Calculated properties

compound	symmetry	case	method	remark	result
WGe$_{2}$	I4/mmm	n-type conduction	HSE06+SOC	-	thermoelectric power (TEP) at 300 K with doping of 1e+18 per cubic centimetre -6 uV/K; thermoelectric power (TEP) at 300 K with doping of 1e+19 per cubic centimetre -7 uV/K; thermoelectric power (TEP) at 300 K with doping of 1e+20 per cubic centimetre -7 uV/K; thermoelectric power (TEP) at 300 K with doping of 1e+21 per cubic centimetre -20 uV/K
CaSn$_{2}$F$_{6}$	P$\bar{1}$	hole transport	r²SCAN+SOC	-	thermoelectric power (TEP) at 300 K with doping of 1e+18 per cubic centimetre 656 uV/K; thermoelectric power (TEP) at 300 K with doping of 1e+19 per cubic centimetre 458 uV/K; thermoelectric power (TEP) at 300 K with doping of 1e+20 per cubic centimetre 263 uV/K; thermoelectric power (TEP) at 300 K with doping of 1e+21 per cubic centimetre 88 uV/K
SiNF	Pmn2$_{1}$	n-type conduction	r²SCAN+SOC	-	thermoelectric power (TEP) at 300 K with doping of 1e+18 per cubic centimetre -586 uV/K; thermoelectric power (TEP) at 300 K with doping of 1e+19 per cubic centimetre -388 uV/K; thermoelectric power (TEP) at 300 K with doping of 1e+20 per cubic centimetre -193 uV/K; thermoelectric power (TEP) at 300 K with doping of 1e+21 per cubic centimetre -42 uV/K
Ca$_{5}$SnTe$_{6}$	C2/m	hole transport	r²SCAN+SOC	-	thermoelectric power (TEP) at 300 K with doping of 1e+18 per cubic centimetre 636 uV/K; thermoelectric power (TEP) at 300 K with doping of 1e+19 per cubic centimetre 439 uV/K; thermoelectric power (TEP) at 300 K with doping of 1e+20 per cubic centimetre 250 uV/K; thermoelectric power (TEP) at 300 K with doping of 1e+21 per cubic centimetre 92 uV/K
Pb$_{2}$O$_{3}$	P2$_{1}$/c	hole transport	HSE06+SOC	-	thermoelectric power (TEP) at 300 K with doping of 1e+18 per cubic centimetre 646 uV/K; thermoelectric power (TEP) at 300 K with doping of 1e+19 per cubic centimetre 448 uV/K; thermoelectric power (TEP) at 300 K with doping of 1e+20 per cubic centimetre 253 uV/K; thermoelectric power (TEP) at 300 K with doping of 1e+21 per cubic centimetre 82 uV/K
MgCd$_{2}$S$_{3}$	Cmc2$_{1}$	n-type conduction	r²SCAN+SOC	-	thermoelectric power (TEP) at 300 K with doping of 1e+18 per cubic centimetre -302 uV/K; thermoelectric power (TEP) at 300 K with doping of 1e+19 per cubic centimetre -127 uV/K; thermoelectric power (TEP) at 300 K with doping of 1e+20 per cubic centimetre -34 uV/K
Ag$_{2}$Ti$_{4}$O$_{9}$	C2/m	n-type conduction	r²SCAN+SOC	-	thermoelectric power (TEP) at 300 K with doping of 1e+18 per cubic centimetre -662 uV/K; thermoelectric power (TEP) at 300 K with doping of 1e+19 per cubic centimetre -463 uV/K; thermoelectric power (TEP) at 300 K with doping of 1e+20 per cubic centimetre -263 uV/K; thermoelectric power (TEP) at 300 K with doping of 1e+21 per cubic centimetre -44 uV/K
Rb$_{3}$Er(PO$_{4}$)$_{2}$	P$\bar{3}$m1	hole transport	HSE06	The holes are so heavy that they may hop rather than move in bands, which the calculation assumes	thermoelectric power (TEP) at 300 K with doping of 1e+18 per cubic centimetre 793 uV/K; thermoelectric power (TEP) at 300 K with doping of 1e+19 per cubic centimetre 595 uV/K; thermoelectric power (TEP) at 300 K with doping of 1e+20 per cubic centimetre 396 uV/K; thermoelectric power (TEP) at 300 K with doping of 1e+21 per cubic centimetre 200 uV/K
Na2Cd(SO4)2	C2/c	holes	r²SCAN+SOC	-	thermoelectric power (TEP) at 300 K with doping of 1e+18 per cubic centimetre 696 uV/K; thermoelectric power (TEP) at 300 K with doping of 1e+19 per cubic centimetre 498 uV/K; thermoelectric power (TEP) at 300 K with doping of 1e+20 per cubic centimetre 301 uV/K; thermoelectric power (TEP) at 300 K with doping of 1e+21 per cubic centimetre 119 uV/K
TiNb(PO$_{4}$)$_{3}$	R3c	n-type conduction	r²SCAN+SOC	The electrons are so heavy that they may hop rather than move in bands, which the calculation assumes	thermoelectric power (TEP) at 300 K with doping of 1e+18 per cubic centimetre -741 uV/K; thermoelectric power (TEP) at 300 K with doping of 1e+19 per cubic centimetre -543 uV/K; thermoelectric power (TEP) at 300 K with doping of 1e+20 per cubic centimetre -345 uV/K; thermoelectric power (TEP) at 300 K with doping of 1e+21 per cubic centimetre -152 uV/K
PtSiSb	Pbca	hole transport	r²SCAN+SOC	The undoped crystal's own electrons and holes change the coefficient by 10 μV/K or more up to 10¹⁸ per cm³ at 300 K, up to 10¹⁹ at 600 K and up to 10²⁰ at 900 K, and the second set's often at heavier doping and lower temperature too. Those values hang on the gap, and on giving electrons and holes the same relaxation time. HSE06 gives these bands a gap of 0.40 eV	thermoelectric power (TEP) at 300 K with doping of 1e+18 per cubic centimetre 453 uV/K; thermoelectric power (TEP) at 300 K with doping of 1e+19 per cubic centimetre 312 uV/K; thermoelectric power (TEP) at 300 K with doping of 1e+20 per cubic centimetre 153 uV/K; thermoelectric power (TEP) at 300 K with doping of 1e+21 per cubic centimetre 44 uV/K
Ba$_{2}$NdBiO$_{6}$	C2/m	n-type conduction	r²SCAN+SOC	-	thermoelectric power (TEP) at 300 K with doping of 1e+18 per cubic centimetre -387 uV/K; thermoelectric power (TEP) at 300 K with doping of 1e+19 per cubic centimetre -200 uV/K; thermoelectric power (TEP) at 300 K with doping of 1e+20 per cubic centimetre -87 uV/K; thermoelectric power (TEP) at 300 K with doping of 1e+21 per cubic centimetre -34 uV/K
TiRhAs	F$\bar{4}$3m	hole transport	r²SCAN+SOC	The undoped crystal's own electrons and holes change the coefficient by 10 μV/K or more up to 10¹⁸ per cm³ at 900 K, and the second set's often at heavier doping and lower temperature too. Those values hang on the gap, and on giving electrons and holes the same relaxation time. r2SCAN usually makes a gap too narrow. HSE06 gives these bands a gap of 1.59 eV	thermoelectric power (TEP) at 300 K with doping of 1e+18 per cubic centimetre 561 uV/K; thermoelectric power (TEP) at 300 K with doping of 1e+19 per cubic centimetre 365 uV/K; thermoelectric power (TEP) at 300 K with doping of 1e+20 per cubic centimetre 187 uV/K; thermoelectric power (TEP) at 300 K with doping of 1e+21 per cubic centimetre 72 uV/K
ZnGa$_{2}$S$_{4}$	P$\bar{4}$2m	hole transport	r²SCAN+SOC	-	thermoelectric power (TEP) at 300 K with doping of 1e+18 per cubic centimetre 637 uV/K; thermoelectric power (TEP) at 300 K with doping of 1e+19 per cubic centimetre 440 uV/K; thermoelectric power (TEP) at 300 K with doping of 1e+20 per cubic centimetre 248 uV/K; thermoelectric power (TEP) at 300 K with doping of 1e+21 per cubic centimetre 104 uV/K
RbCd(CO$_{3}$)F	P$\bar{6}$m2	n-type conduction	HSE06+SOC	-	thermoelectric power (TEP) at 300 K with doping of 1e+18 per cubic centimetre -387 uV/K; thermoelectric power (TEP) at 300 K with doping of 1e+19 per cubic centimetre -198 uV/K; thermoelectric power (TEP) at 300 K with doping of 1e+20 per cubic centimetre -60 uV/K
GaAl2(PO4)3	C2	electrons	HSE06+SOC	-	thermoelectric power (TEP) at 300 K with doping of 1e+18 per cubic centimetre -423 uV/K; thermoelectric power (TEP) at 300 K with doping of 1e+19 per cubic centimetre -231 uV/K; thermoelectric power (TEP) at 300 K with doping of 1e+20 per cubic centimetre -78 uV/K